Calculated properties

## GeSiN2O (Cc), uniaxial strain ε = +2% along [010]
DFT (PBEsol) results
wavenumber of the lowest-lying optical phonon at the Brillouin zone centre (negative if imaginary): 161.4 cm-1
average ε_∞: 3.703
static refractive index n(0) averaged over directions: 1.924